{"compound": "Sr2PtCo3", "space_group": "R-3m", "method": "BLYP", "density of states within about 0.2 eV of the Fermi energy [states/eV per atom]": 1.134, "spin polarisation of the electronic states near the Fermi level [%]": -60.01, "highest spin magnetic moment among all atomic sites [μB]": 1.449}
{"compound": "Ir2CuAl4", "space_group": "R-3m", "method": "HSEsol", "density of states within about 0.2 eV of the Fermi energy [states/eV per atom]": 0.167}
{"compound": "NbAuB", "space_group": "P6̄2m", "method": "HSE06", "remark": "doubtful: it includes the strain energy of another functional's geometry", "formation energy from the elements [eV atom⁻¹]": 0.0}
{"compound": "Au₂InGaS₄", "space_group": "I4̄", "system": "in the Ag₂InGaS₄ lattice", "method": "HSE06", "computed E_gap [eV]": 0.6}
{"compound": "HfPdCuSi₂", "space_group": "I4̄m2", "method": "r²SCAN", "remark": "without LO-TO splitting", "highest Γ-point phonon frequency [cm⁻¹]": 545}
{"compound": "Li2CaThTe4", "space_group": "P2/m", "method": "r²SCAN", "mean atomic volume [Å³/atom]": 31}
{"compound": "Sc₂InAlN₄", "space_group": "P4mm", "system": "+2.25% (001) biaxial strain, out-of-plane dimension fixed", "method": "PBEsol", "elastic strain energy [meV atom⁻¹]": 14.73, "average in-plane stress (tensile positive) [GPa]": 9.305}
{"compound": "Zr3TiTa4Si4", "space_group": "I4mm", "method": "PBEsol", "density of states within about 0.4 eV of the Fermi energy [states/eV per atom]": 0.455, "highest zone-center phonon frequency of the computed cell [cm⁻¹]": 372.3, "formation energy referenced to the P4/nmm phases of ZrTaSi and TiTaSi [meV atom⁻¹]": 11.87}